First-principles data

- an O vacancy near the interface of HfO2 on Ga-terminated GaAs(001), 1.1 Å into the amorphous HfO2 from interface 2, the lower cation-terminated (001) face of GaAs against HfO2, at a site bonded to 1 Ga + 2 Hf, Fermi level at the VBM of GaAs, against O2 molecules: HSE06 (remark: one site in one model; not checked against measurements) formation energy, charge state +1 4.75 eV, formation energy, charge state 0 5.00 eV